formula  space group  system  functional  mean-field Néel temperature T_N from linear-response theory [K]
Heusler Ru2MnSi  Fm-3m  transition: Néel  PBE linear response, mean field  415